Q: What does vdW-DF2 give for C (space group C2/m, monoclinic) (+1% strain along the [100] axis, no transverse cell relaxation)?
A: The calculated smallest direct gap is 5.150 eV.
When unstrained C (diamond, Fd-3m) is measured, the smallest direct gap is 7.3 eV (Γ25'v to Γ15c).

Q: What does DFT-HSE06 give for CsK2InBr4 (space group I4/mmm)?
A: The volume is 40.8 Å³/atom.